Calculated properties

formula  symmetry  case  theory  remark  result
adsorbed silver cluster of 6 atoms on clean TaC(100)  -  lowest heaped or upright form  r2SCAN+rVV10  -  shortest Ag-Ag distance in the cluster 2.71 angstrom; distance to the nearest surface C atom 2.24 angstrom; Bader net charge on the supported cluster (positive = electron-deficient) -0.42 e; Hirshfeld net spin population N↑ − N↓ of the cluster 0.0 μB; metal–support adhesion energy of the whole cluster, with the free cluster held in its adsorbed shape (positive if bound) 5.89 eV
a-InGaZnO4 (cooling rate 270 K/ps)  -  O atom (bonded to 1 In and 2 Ga; 3.91 Å from the defect) at an O vacancy holding one H (charge +1; as H on metal; the missing O was bonded to 2 In and 1 Ga; nearest metals Ga at 1.5 Å, In at 2.2 Å, In at 2.7 Å, Ga at 3.5 Å and Ga at 3.6 Å)  LAK on r2SCAN geometries  such values missed their lab check; a learned potential made the glass  C_Q(¹⁷O) 3.73 MHz
amorphous oxide with a metal composition of In:Ga:Zn = 3:1:2  -  O atom (bonded to 4 In; 2.67 Å from the defect) at an O vacancy (charge +2; the missing O was bonded to 2 In and 2 Zn; nearest metals Zn at 1.9 Å, In at 2.2 Å, In at 2.3 Å, Zn at 2.5 Å and In at 3.6 Å)  LAK on r2SCAN geometries  such values missed their lab check; a learned potential made the glass  C_Q(¹⁷O) -2.19 MHz
Si(100)-(2×1) passivated with one H per dimer atom (two per dimer)  -  etch step (*Si)2(*SiH)SiH + F2(g) → (*Si)2SiHF + *SiHF (F2 breaking the Si-Si dimer bond; doped with As; As in place of a subsurface Si, two bonds from the site), 1.18 nm² cell  r2SCAN+rVV10  -  length of the new Si-F bond in the product (shorter of two) 1.60 Å; length of the new Si-F bond in the product (longer of two) 1.60 Å
gas-phase dissociation Zr(NH2)3(NMe2)⁻ → Zr(NH2)2(NMe2)⁻ + NH2  -  -  ωB97M-V//ωB97X-D3(BJ)  not checked against measurements; more diffuse functions might bind the anion more; the ion is at best metastable  0 K dissociation energy 3.57 eV
non-polar orthorhombic (Pbcn) Hf0.5Zr0.5O2 with Sc on 6.25% of the cation sites and F on 3.12% of the anion sites  -  stress-free, one quasi-random Hf15Zr15Sc2O62F2 cell  r2SCAN+rVV10  -  effective number of nearest neighbors of Sc 5.9; mean bond length at Sc sites 2.093 angstrom; effective number of nearest neighbors of Hf 5.8; mean bond length at Hf sites 2.078 angstrom; effective number of nearest neighbors of Zr 5.8; mean bond length at Zr sites 2.094 angstrom
Cu(dmap) adsorbed on Al-terminated θ-CuAl2(001)  -  dmap: 1-dimethylamino-2-propoxide  optB88-vdW//rev-vdW-DF2  the same calculation in rev-vdW-DF2 missed its lab check  reaction energy of formation from solid copper and the gases CH4, H2O, NH3 and H2 2.46 eV
an isolated pair of neutral N and Re atoms  -  lowest electronic state found, classical scattering by the repulsive part of the potential, by centre-of-mass energy  scalar-relativistic PBE0  not checked against measurements  σMT(E = 100 eV) 2.63 Å²; σMT(E = 300 eV) 1.66 Å²; σMT(E = 1000 eV) 0.862 Å²; σMT(E = 3000 eV) 0.413 Å²
isolated neutral Ta–Au atom pair  -  lowest electronic state found, relative to the separate atoms  scalar-relativistic LDA  not checked against measurements  interatomic potential at 0.45 Å 7588.9 eV; interatomic potential at 0.5 Å 5329.0 eV; interatomic potential at 0.6 Å 2698.6 eV; interatomic potential at 0.7 Å 1478.4 eV; interatomic potential at 0.8 Å 845.3 eV; interatomic potential at 0.9 Å 498.0 eV
bare Ru(0001) versus amorphous SiO2 with 4.1 OH per nm²  -  initial uptake of TaCl5 after the inhibitor aniline (100 Pa; a layer with a one-molecule gap in each cell wherever it stays), precursor at 10 Pa  transition-state theory on optB88-vdW//r2SCAN+rVV10 (no better than guessing on published processes)  r2SCAN+rVV10 missed its lab check on sticking probabilities; first steps on ideal surfaces, not a film's selectivity; one patch of a glass that a learned potential made; the slab has a lower form; this approach missed its lab check on selectivity; uptake on Ru(0001) may be too high  log10 of the relative uptake rate on Ru(0001) versus SiO2 at 250 °C 0.0; log10 of the relative uptake rate on Ru(0001) versus SiO2 at 400 °C 0.1; log10 of the relative uptake rate on Ru(0001) versus SiO2 at 550 °C 0.2
monoclinic Ga2O3  -  iron-for-gallium substitution (Fe_Ga), on the Ga site with 6 O neighbours at a mean 2.00 Å, net spin 4 μB at charge +1 and 5 μB at charge 0  DFT-r2SCAN  the spin is unsure; the host also self-traps holes; such energies were too low in their lab check  vertical absorption energy for exciting a valence band electron to the defect at charge +1 1.54 eV
solution-phase exchange [VOF4(H2O)]⁻ + HF ⇄ [VF5(OH)]⁻ + H2O (solvent: water)  -  -  ωB97M-V/C-PCM//B3LYP-D4 with no outer waters  not checked against measurements, and ωB97M-V/SMD's mean absolute error on binding constants is 8.1 log units  log Keq at 25 °C -17.4
isolated neutral V–Re atom pair  -  lowest electronic state found  scalar-relativistic r2SCAN  -  ΔE from the lowest to the next-lowest electronic configuration found at R = 0.3 Å 0.16 eV; ΔE from the lowest to the next-lowest electronic configuration found at R = 0.35 Å 0.47 eV; ΔE from the lowest to the next-lowest electronic configuration found at R = 0.4 Å 0.82 eV; ΔE from the lowest to the next-lowest electronic configuration found at R = 0.45 Å 0.36 eV; ΔE from the lowest to the next-lowest electronic configuration found at R = 0.5 Å 0.03 eV; ΔE from the lowest to the next-lowest electronic configuration found at R = 0.6 Å 0.51 eV
O at the Σ3 (111)[1-10] symmetric tilt grain boundary in fcc Al  -  most stable site, one solute atom per 0.83 nm²  DFT-r2SCAN  -  distance from the O solute to the nearest Al atom 1.87 angstrom; q_Bader of the O solute -1.93 e; Voronoi polyhedral volume of the O solute atom 10.2 Å^3
gaseous PtH⁺  -  singlet, cation of: platinum monohydride  PBE0-D3(BJ)//ωB97X-D3(BJ)  the ion may have a lower form  E(triplet) − E(singlet) 0.14 eV
H interstitial in 3:1:1 (In:Ga:Zn) amorphous In-Ga-Zn oxide  -  168-atom sample no. 7  DD-PBE0  a learned potential made the glass; the activation energy is too high, to judge by measurements  minimax barrier for long-range diffusion starting at the lowest-energy site, charge state +1 1.27 eV
Ru  P63/mmc  free-standing 0.94 nm diameter [10-10] nanowire, 24 atoms per repeat  DFT-r2SCAN  magnetic here, unlike the bulk, perhaps spuriously; functionals differ widely on its moments  DOS at EF 0.855 states/(eV atom)
OH⁻-induced Si–O bond scission in Si(CH3)2(OH)–OSi(OH)3 (low-k OSG cluster model) in aqueous solution  -  3 further explicit waters, etchant at 1 mol/L, associative path  ωB97M-V/C-PCM//B3LYP-D4  this method missed its lab check; the change with temperature is unreliable  per-bond log10 TST rate (rate in s⁻¹) for 1 M etchant at T = 80 °C 0.4
SiH4 adsorbed on bare NiAl(110)  -  coverage 1.08 per nm², intact  r2SCAN+rVV10  partly dissociated, with a bond stretched by over 18%  adsorbate charge state from Bader charge analysis (net charge, electron gain negative) -0.18 e; Φ(with adsorbate) − Φ(without adsorbate) -0.25 eV
atomic Si adsorbed on Si-terminated ZrSi2(021) (axes c < a < b)  -  -  r2SCAN+rVV10//rev-vdW-DF2  the same calculation in rev-vdW-DF2 missed its lab check  ΔE_form (ref. SiH4(g) and H2(g)) -0.41 eV
C–H bond cleavage in adsorbed cyclopentadiene to give adsorbed Cp and H on Co/Si-terminated CoSi2(110)  -  -  rev-vdW-DF2  not checked against measurements  reaction energy E_rxn, non-interacting separate adsorbates 0.21 eV
Pt  Fm-3m, cubic  in shear on (110) along [001], other stresses relaxed  DFT-PBEsol  sensitive to the electronic smearing  true stress in shear at 1.4% strain 1.00 GPa; true stress in shear at 3.5% strain 2.49 GPa
substitutional iodine impurity on a host site 4.6 Å below the stepped (211) face of iridium  -  -  RPBE on rescaled rev-vdW-DF2 geometries  the same calculation in rev-vdW-DF2 missed its lab check on pure metals  substitutional formation energy E_f (μ_I from gaseous HI minus 1/2 H2, μ_Ir from bulk solid Ir) 5.07 eV
a-Al2O3 slab with 7.2 surface OH per nm²  -  bis(cyclopentadienyl)dihydridomolybdenum adsorbed, 1.11 nm² cell  optB88-vdW//r2SCAN+rVV10  not checked against measurements; one patch of a glass that a learned potential made; the slab has a lower form  non-dissociative adsorption energy (negative if bound) -1.26 eV
wurtzite AlN with Lu on 33.3% of the cation sites  -  (0001) film at -1% biaxial strain, one quasi-random Al32Lu16N48 cell, uniform polarization reversal through the layered hexagonal structure  DFT (LDA)  the same calculation in r2SCAN+rVV10 missed its lab check; real films switch at far lower fields  intrinsic coercive field from the maximum slope of the switching path, forward 29.9 MV/cm; intrinsic coercive field from the maximum slope of the switching path, backward 29.9 MV/cm
amorphous In-Ga-Zn oxide (In:Ga:Zn = 2:1:2)  -  O atom (neighbours Ga at 1.80 Å (which has 4 O), Zn at 1.91 Å (4 O), Zn at 1.94 Å (4 O); 3.54 Å from the defect) at an O vacancy (charge +2; the missing O was bonded to 1 In and 3 Zn; nearest metals Zn at 1.8 Å, Zn at 2.7 Å, In at 3.1 Å, Zn at 3.5 Å and Ga at 3.6 Å)  r2SCAN with a full core hole  such values missed their lab check; a learned potential made the glass; includes a lasting rearrangement of the glass  oxygen K-edge absorption threshold shift ΔE relative to the same atom in the absence of the defect -0.67 eV; O K-edge XAS centroid shift vs. the same atom in the defect-free structure 0.18 eV
H at the coincidence interface of Ru(0001) with two sheets of graphene  -  one solute atom per 0.82 nm², matched at 13:16 surface cells, rotated by 13.9°, graphene strained by -1% and -1%  RPBE+D4  not checked against measurements; an idealized interface, with no sites tried inside the graphene  minimum segregation energy over all sites, relative to an interstitial site in bulk Ru (negative if bound) -0.35 eV
Au  Fm-3m, cubic  substitutional titanium impurity (Ti_Au)  r2SCAN + defect scattering theory  it's magnetic in only some functionals  specific residual resistivity (dilute limit) 10.9 μΩ cm per at.%
amorphous oxide with a metal composition of In:Ga:Zn = 2:1:1  -  O atom (bonded to 2 In, 1 Ga and 1 Zn at 1.90 to 2.41 Å), defect-free, quenched sample 2  DFT-r2SCAN  such values missed their lab check; a learned potential made the glass  C_Q(¹⁷O) 3.08 MHz; quadrupolar asymmetry 0.71
gaseous AcOMe  -  name: methyl acetate  ωB97M-V without VV10//ωB97X-D3(BJ)  -  μ 1.89 D; static isotropic electronic polarizability α_iso 6.84 Å^3
Al-terminated C15 Al2Y(100) with a flat, clean surface  -  primitive surface cell  PBEsol + Boltzmann transport  the same calculation in r2SCAN missed its lab check on pure metals  degree of diffuse electron scattering, 1 - p (0 when purely specular) 0.386; thickness-normalized surface resistivity contribution, Δρ·t per surface, thick film, current-direction average 11.74 μΩ cm nm; surface-scattering resistivity × thickness per surface of a thick film, for transport along the more conductive of two perpendicular surface axes 10.62 μΩ cm nm; excess resistivity–thickness product per surface of a thick film for transport along the more resistive of two orthogonal surface directions 12.86 μΩ cm nm; diffuse fraction (1 − p) for the unrelaxed atomic positions, 0 for mirror-like reflection 0.398; surface-scattering contribution to the resistivity–thickness product per surface, thick-film limit, for fully diffuse scattering (p = 0) 30.40 μΩ cm nm
gas-phase dissociative electron attachment e⁻ + MoO2Cl(OEt) → MoO2(OEt) + Cl⁻  -  -  CCSD(T)//ωB97X-D3(BJ)  not checked against measurements; some of this molecule's thresholds have a large triples correction  thermodynamic threshold energy at 0 K 0.76 eV